RPBE run on Ti adatom on Ru(10-10) (remark: the same calculation in r2SCAN+rVV10 missed its lab check on metal adatoms; the program warned about an electronic state; the slab's magnetism may be an artefact) finished: E_ads (vs. isolated atom, negative = bound) = -5.788 eV
transition-state theory on RPBE//r2SCAN+rVV10 run on α-cristobalite SiO2(101) with 4.9 single silanols per nm², reaction O-GaEt2* + O3 → O-GaEt(CH2CH2-OOOH)* (oxidant's insertion; following O-H* + GaEt3 → O-GaEt2* + C2H6; the grafted Ga is bonded to one O and one OH of the surface), 1.63 nm² cell (remark: not checked against measurements; a higher saddle may lie on the way; a lower path may exist; an electron probably moves on adsorption; one determinant describes ozone poorly; the surface has already gained unpaired spins) finished: base-10 logarithm of the rate constant (s⁻¹) at 100 °C, with the adsorbed state as the initial state = 2.1, base-10 logarithm of the rate constant (s⁻¹) at 200 °C, with the adsorbed state as the initial state = 4.2, base-10 logarithm of the rate constant (s⁻¹) at 300 °C, with the adsorbed state as the initial state = 5.5, base-10 logarithm of the rate constant (s⁻¹) at 400 °C, with the adsorbed state as the initial state = 6.4
HSE run on YAG (Y3Al5O12) [Ia-3d], substitutional Fe impurity at the Al site (Fe(Al)), on the 24d site with 4 O neighbours at a mean 1.77 Å finished: nearest-neighbour Fe–O distance, charge state +2 = 1.69 Å, off-centre displacement of the Fe atom at charge +2 = 0.00 Å, nearest-neighbour Fe–O distance, charge state +1 = 1.76 Å, off-centre displacement of the Fe atom at charge +1 = 0.01 Å, nearest-neighbour Fe–O distance, charge state 0 = 1.86 Å, off-centre displacement of the Fe atom at charge 0 = 0.00 Å
r2SCAN ΔSCF on r2SCAN+rVV10 geometries run on OH-terminated α-Al2O3(0001) with terminal and bridging OH densities of 5.1 and 5.1 nm⁻², respectively, C atom (bonded to 3 H and O) of intact adsorbed MeOH, coverage 0.73 per nm² (remark: a bond of the surface opens) finished: C 1s binding energy (referenced to the vacuum level of the adsorbate-free surface, calibrated to one measured line) = 293.03 eV
spin-polarized r2SCAN+rVV10 on geometries relaxed without spin run on orthorhombic (Pca2_1) Hf0.5Zr0.5O2(001) ferroelectric capacitor with Ti-terminated TiN(111) electrodes at zero bias, 8 cation planes thick, ordered alloy, rock-salt TiN strained to fit the film, abrupt single-domain model, polarization counted from cubic fluorite, with Nb in place of the metal of the electrode's first plane at its top interface (remark: not checked against measurements) finished: ΔE (Pup state minus P_down state) = -0.41 J/m2
HSE06 at r2SCAN's lattice run on Si, S-Te pair (S(Si)–Te(Si)), charge +1, nearly C3v symmetry, atom: the defect's S, with 3 Si as neighbours finished: largest wavenumber from the one-atom partial Hessian (rest of the 64-site supercell frozen, one k-point) = 307 cm^-1
LAK ΔSCF on r2SCAN geometries run on In-Ga-Zn oxide (amorphous, 1:3:2 metal atomic ratio), In atom (neighbours O at 2.03, 2.07, 2.19, 2.22 and 2.27 Å; nearest metal Ga at 3.05 Å; 2.29 Å from the defect) at an O vacancy (charge +2; the missing O was bonded to 2 In, 1 Ga and 1 Zn; nearest metals Zn at 2.2 Å, In at 2.3 Å, In at 2.3 Å, Ga at 2.9 Å and Ga at 3.2 Å) (remark: not checked against measurements; a learned potential made the glass; without the cell's charged background, about 0.2 eV higher per unit of positive charge) finished: XPS chemical shift ΔEb of the In 3d level relative to its mean in the defect-free film = 0.35 eV
r2SCAN ΔSCF on r2SCAN+rVV10 geometries run on bare monoclinic HfO2(001), surface Hf atom (bonded to 5 O, and to F of the adsorbate; 1.4 Å below the adsorbate-free surface's top heavy atom) beside intact adsorbed CHF3, coverage 0.95 per nm² (remark: its lab check passed, but had no case like this; the surface is metastable, as it has a lower form; its calibration, in a metal, may not carry over; a bond of the surface opens; less sure for a transition metal in a compound) finished: Hf 4f7/2 binding energy (referenced to the vacuum level of the adsorbate-free surface, calibrated to one measured line) = 22.39 eV
r²SCAN run on Mo3Si [Pm-3n], unsupported (100) film with a thickness of 1.16 nm, made, 9 atomic layers, both faces Mo/Si-terminated, 300 K, current along the less conductive in-plane <100> axis (remark: not checked against measurements) finished: ballistic conductance per width G/W at -0.2 eV relative to the Fermi level = 10.2 G₀/nm, ballistic conductance per width G/W at -0.1 eV relative to the Fermi level = 10.9 G₀/nm, ballistic conductance per width G/W at +0.1 eV relative to the Fermi level = 10.9 G₀/nm, ballistic conductance per width G/W at +0.2 eV relative to the Fermi level = 11.2 G₀/nm
PBE0-D3(BJ)//ωB97X-D3(BJ) run on the gas-phase ion-pair formation e⁻ + Co(NMe2) → Co⁻ + NMe2⁺ (rearranged) + e⁻ (remark: not checked against measurements; a ground state's spin is unsure; an electronic state is unsure) finished: thermodynamic threshold (T = 0 K) = 7.20 eV
PW6B95-D3(BJ)//ωB97X-D3(BJ) run on gas-phase silyl group transfer between InF3 and SiHCl3 producing In(SiCl3)F2 and HF (remark: not checked against measurements) finished: 298 K reaction enthalpy = -7.3 kJ/mol
rev-vdW-DF2 run on CFO adsorbed on Rh(100) finished: nearest-neighbour O_ads–Rh_surf distance = 2.16 Å, nearest-neighbour C_ads–Rh_surf distance = 2.06 Å, O–C bond length in the adsorbate = 1.33 Å, C–F bond length in the adsorbate = 1.36 Å
ωB97X-D3(BJ) run on gas-phase abstraction pathway from GaF3 + SiCl3 to GaF2 + SiCl3F finished: Hirshfeld atomic charge of gallium in product 1 = 0.60 e, r(Si–F) for the bond formed in the second product = 1.58 Å, Mayer bond order of the new Si-F bond in the second product = 1.18, charge on the silicon centre in the second product by Hirshfeld partitioning = 0.42 e
HSE06 ΔSCF on r2SCAN+rVV10 geometries run on amorphous InGaZnO4 with 6.9 OH per nm², Cl atom (in Cl2HOSi; bonded to Si; one of 2 alike) of the adsorbed product of the step O-SiCl3* + H2O → O-SiCl2(OH)* + HCl (earlier: SiCl4 binds at O-H and loses Cl as HCl), coverage 0.86 per nm² (remark: not checked against measurements; one small patch, and a learned potential made the glass; the surface is metastable, as it has a lower form; the product may have lower forms) finished: Cl 2p3/2 binding energy minus that of Cl bonded to Si in gaseous SiCl4 = -1.64 eV
r²SCAN run on cubic Y2O3, Ge-H pair (Ge(Y)–H(i)), charge +2, C1 symmetry, further mode above the host's phonon bands: the highest of 3, largest on an O with 1 Ge, 3 Y and 4 O as neighbours finished: harmonic vibrational frequency = 687 cm^-1
DD-r2SCAN run on GaAs, Mg-O pair (Mg(Ga)–O(As)), in its lowest form at each charge finished: lowest eigenvalue of the elastic dipole tensor in charge state 0 (positive for lattice expansion) = -9.0 eV, middle principal value of the elastic dipole tensor Pij at q = 0 (positive = expands the crystal) = -6.7 eV, largest principal value of the elastic dipole tensor in charge state 0 (positive for lattice expansion) = 1.2 eV
rev-vdW-DF2 run on atomic N on Al–Sc-terminated Al3Sc(111) in the presence of 12.1 preadsorbed N per nm², 1.16 nm² cell (remark: the surface itself rearranges; the layer rearranges into a lower form than its reference; the layer has a lower arrangement that the search missed; may include a further rebuilding of the surface) finished: nearest-neighbour N_ads–Al_surf distance = 1.78 Å, nearest-neighbour N_ads–Sc_surf distance = 1.99 Å
PBEsol ΔSCF on r2SCAN+rVV10 geometries run on clean (110) surface of RuAl, C atom (bonded to H and 2 C, and to Al and Ru of the surface; one of 2 alike) of intact adsorbed RuCp2, coverage 1.00 per nm² (remark: not checked against measurements; partly dissociated, with a bond stretched by over 18%; at best metastable, as a reacted form is lower) finished: C 1s CLS (reference: C bonded to H, 2 C and Ru in RuCp2 gas, adsorbate-free surface WF added) = -0.87 eV
DD-PBE0 run on self-trapped holes (a peroxide at charge +2) in amorphous In-Ga-Zn oxide (In:Ga:Zn = 2:3:1) (remark: a learned potential made the glass; not checked against measurements, and a related check on crystals missed) finished: σ[ε(+2/0)] across sites at the VBM = 0.25 eV, standard deviation of the (+2/0) charge transition level above the VBM, across sites at the top of the valence band = 0.19 eV
rev-vdW-DF2 on r2SCAN+rVV10 geometries run on amorphous Al2SiO5, one Kr atom, at one cell's bottleneck, in a ring of 5 Al, 1 Si and 6 O atoms, centred 1.09 Å from the nearest atom of the undisturbed glass, closest contact Kr to Al 2.42 Å (remark: not checked against measurements; a learned potential made the glass; bonds of the glass change) finished: energy barrier for permeation from the gas phase to the highest saddle point on the most favourable path through the glass = 5.31 eV
LC-ωPBE-D3(BJ)/SMD//B3LYP-D4 run on H3O⁺-assisted cleavage of the Ge–O bond by HF in water for the Ge(SiH3)3-OH cluster model of SiGe, 3 further explicit waters, etchant at 1 mol/L, its parts already together, associative path (remark: this method missed its lab check) finished: G_rel of the reactant complex (RC) at 25 °C, with the infinitely separated reactants set to zero = 7.3 kJ/mol, Gibbs free energy of the intermediate (adduct) relative to the separated reactants at 25 °C = 13.2 kJ/mol, ΔG(separated reactants → product complex) at 25 °C = 7.4 kJ/mol
HSE06 on r2SCAN geometries run on BAs (space group F-43m) doped with 5.7×10²⁰ cm⁻³ Mg occupying 1.56% of the B sublattice, periodic array of neutral dopants, at the undoped r2SCAN lattice, no spin-orbit coupling (remark: not checked against measurements) finished: doping shift ΔEv of the lowest-energy component of the split VB edge = -0.518 eV, spectral weight in the lowest-energy level arising from valence band edge splitting = 22 %, dopant-induced energy shift of the second-lowest-lying state split from the valence-band edge = 0.217 eV, Bloch spectral weight of the second level of the split VBM in order of increasing energy = 76 %
r2SCAN+rVV10 run on Sr-doped m-Hf0.5Zr0.5O2 (space group P21/c), 3.12 cat.% Sr, with 1.56% compensating and 1.56% uncompensated vacancies on the O sites, stress-free, one quasi-random Zr16Hf15SrO62 cell finished: density ρ = 7.789 g/cm³, effective phonon frequency of the polar modes = 344 cm^-1
r2SCAN+rVV10 run on hydroxylated hexagonal La2O3(0001), with 10.0 OH per nm², band of the symmetric La-O stretch of OH bonded to Hf and two La (mixed with the skeletal bend at Hf bonded to three Cl and three O; one mode per cell) at the reacting site before the step O-HfCl3* + H2O → O-HfCl2(OH)* + HCl (earlier: HfCl4 binds at O-H and loses Cl as HCl), 1.2 nm² cell (remark: not checked against measurements; one of several forms of this termination; less sure, as it couples to atoms that were held) finished: surface-normal component of the infrared intensity per cell = 7.4 km/mol
r2SCAN on HSE06 geometries run on ZnO, Cu-vacancy pair (Cu(Zn)–V(O)), charge 0, spin 1/2, about Cs symmetry, nucleus: Zn with 3 O at 2.00 to 2.01 Å, 2.99 Å from the atom with the most spin (remark: this charge is never the stable one; the isotropic part lacks core polarization) finished: a_iso(⁶⁷Zn) = 18.8 MHz, axial hyperfine parameter b(⁶⁷Zn) (where A∥ = a + 2b) = 1.27 MHz
ωB97M-V/SMD//B3LYP-D4 run on aqueous hydrolysis of the Si-N bond of Si(OSiH3)(NH2)2-NHSiH3 (SiON cluster model) assisted by H3PO4, 3 further explicit waters, etchant at 1 mol/L, associative path (remark: this method missed its lab check; the change with temperature is unreliable; probably overstates the barrier, as another protonated group would leave first; another of the molecules may react from a side branch more easily; ωB97M-V's Si-N barriers are far below those from measured etch rates) finished: overall free-energy barrier ΔG‡ (80 °C, largest climb from the reactants or any earlier minimum) = 63.6 kJ/mol, log₁₀(k_TST/s⁻¹) per bond (80 °C, [etchant] = 1 M) = 3.5, overall free-energy barrier ΔG‡ (160 °C, largest climb from the reactants or any earlier minimum) = 65.8 kJ/mol, log₁₀(k_TST/s⁻¹) per bond (160 °C, [etchant] = 1 M) = 5.0
RPBE//r2SCAN+rVV10 run on bare Pt(111), reaction Ti(NMe2)4 → Ti(NMe2)3* + NMe2* (dissociative adsorption), 1.07 nm² cell (remark: not checked against measurements; its electronic state is in doubt) finished: adsorption energy of the reactant before it reacts (negative values mean binding) = 0.64 eV, reaction energy relative to the separated reactants, product at the best site found = 0.77 eV
HSE run on AlN, substitutional Y impurity at the Al site (Y(Al)), charge +1, spin 1/2, about Cs symmetry, nucleus: N with 3 Al at 1.85 to 1.88 Å and 1 Y at 2.14 Å, 3.68 Å from the atom with the most spin, mean of 2 alike finished: ¹⁴N A-tensor eigenvalue of smallest magnitude = -0.54 MHz, ¹⁴N A-tensor eigenvalue of intermediate magnitude = -0.81 MHz, largest-magnitude principal value of the ¹⁴N hyperfine tensor = 3.02 MHz, core-polarization correction to the ¹⁴N Fermi-contact hyperfine coupling = -1.26 MHz
TASK on r2SCAN geometries run on AlP:Cd (F-43m, [Cd] = 1.5×10²¹ cm⁻³, 6.25% of the Al sublattice), periodic array of neutral dopants, at the undoped r2SCAN lattice, no spin-orbit coupling (remark: the same calculation in HSE06 missed its lab check; the mass is rough, as the band is strongly mixed) finished: free-hole optical mass m_opt = 0.696 mₑ, Drude plasma frequency = 1.74 eV
LDA on r2SCAN+rVV10 geometries run on free-standing Hf0.5Zr0.5O2 slab (parent phase: monoclinic P21/c, orientation: (011), cation layers: 8), Hf and Zr in alternate planes, with 3 HF taken up on each face per 38 Å² cell (remark: not checked against measurements) finished: surface energy (mean of both faces, relative to the crystal and free HF at 0 K) = -1.05 J/m2, formation energy relative to monoclinic P21/c bulk and gas-phase HF at 0 K = -307.7 meV per cation, integral adsorption energy per HF, starting from the uncovered film (negative for exothermic uptake) = -2.195 eV
r2SCAN + T-matrix and Boltzmann transport run on AlSb [F-43m], Si on Al's site, charge -1, Si relaxed off the site, like an interstitial beside a vacancy, no free-carrier scattering, 1e20 defects/cm³ (remark: this method missed its lab check on dopants that give free carriers; the defect's scattering is probably a little low) finished: average rate of phonon scattering by defects at 0.5 THz from bond-stiffness changes alone = 0.37 ns⁻¹, average rate of phonon scattering by defects at 1 THz from bond-stiffness changes alone = 38 ns⁻¹, average rate of phonon scattering by defects at 1.5 THz from bond-stiffness changes alone = 64 ns⁻¹, average rate of phonon scattering by defects at 2 THz from bond-stiffness changes alone = 86 ns⁻¹, average rate of phonon scattering by defects at 3 THz from bond-stiffness changes alone = 83 ns⁻¹
LAK with a full core hole on r2SCAN geometries run on amorphous InZnO_x (In/Zn = 1/2), O atom (neighbours Zn at 2.00 Å (which has 4 O), Zn at 2.07 Å (5 O), In at 2.11 Å (5 O), In at 2.17 Å (6 O)), defect-free, quenched sample 4, 1 eV broadening, energy scale calibrated to ZnO's measured peak (remark: such values missed their lab check; a learned potential made the glass) finished: oxygen K-edge XAS onset (0.25 Mb cross-section threshold) = 531.57 eV, O K-edge absorption centroid position in the 528–548 eV window = 538.40 eV, photon energy of the 1st of 3 absorption maxima at the oxygen K edge = 533.8 eV, O K-edge NEXAFS peak energy (2nd peak out of 3) = 535.7 eV, energy of the 3rd of 3 absorption maxima at the oxygen K edge = 537.5 eV